Simulation summary

| formula | space group | expt. | functional | remark | result |
|---|---|---|---|---|---|
| Co$_6$NiRh | #225 | - | r2SCAN | - | largest atomic moment 2.05 μB; magnetisation 1.68 T; size of the spin polarisation at Fermi level 55 %; lead of parallel spins over the best other order 124 meV per magnetic atom |
| KFe$_3$S$_6$ | #140 | - | r2SCAN | - | largest atomic moment 2.90 μB; magnetisation 0.00 T; size of the spin polarisation at Fermi level 0.0 %; lead of parallel spins over the best other order -193 meV per magnetic atom |
| LiNi$_3$Fe$_2$O$_8$ | #166 | - | r2SCAN+U | - | largest atomic moment 3.68 μB; magnetisation 0.00 T; lead of parallel spins over the best other order -72 meV per magnetic atom |
| Co$_2$AuBe$_2$ | #139 | - | r2SCAN | - | largest atomic moment 1.76 μB; magnetisation 0.69 T; size of the spin polarisation at Fermi level 63 %; lead of parallel spins over the best other order 10.2 meV per magnetic atom |
| CrTiTaO$_6$ | #102 | - | PBE | - | largest atomic moment 2.32 μB; magnetisation 0.00 T; lead of parallel spins over the best other order -7 meV per magnetic atom |
| Ta$_2$Co | #227 | - | r2SCAN | the magnetic order is undecided | largest atomic moment 1.31 μB; magnetisation 0.42 T; size of the spin polarisation at Fermi level 2 % |
| YThMn$_4$ | #216 | - | r2SCAN | - | largest atomic moment 3.77 μB; magnetisation 0.00 T; size of the spin polarisation at Fermi level 0.0 %; lead of parallel spins over the best other order -184 meV per magnetic atom |
| MnFe$_5$As$_3$ | #38 | - | PBE | - | largest atomic moment 3.00 μB; magnetisation 1.06 T; size of the spin polarisation at Fermi level 78 %; lead of parallel spins over the best other order 64 meV per magnetic atom |
| CrMnSn$_4$ | #125 | - | r2SCAN | - | largest atomic moment 3.72 μB; magnetisation 0.00 T; size of the spin polarisation at Fermi level 0.0 %; lead of parallel spins over the best other order -40 meV per magnetic atom |
| MnO | Iba2 | MnO (Fm-3m): ordered moment 5 μB (for Mn, neutron diffraction) | r2SCAN+U | - | largest atomic moment 4.01 μB; magnetisation 0.00 T; lead of parallel spins over the best other order -112 meV per magnetic atom |
| Mn$_3$Fe$_2$B$_2$ | #38 | - | r2SCAN | the magnetic order is undecided | largest atomic moment 3.16 μB; magnetisation 0.00 T; size of the spin polarisation at Fermi level 0.0 %; lead of parallel spins over the best other order -116 meV per magnetic atom |
| TiTa$_4$N$_5$ | #166 | - | r2SCAN | the magnetic order is undecided | largest atomic moment 0.50 μB; magnetisation 0.09 T; size of the spin polarisation at Fermi level 66 %; lead of parallel spins over the best other order 0.0 meV per magnetic atom |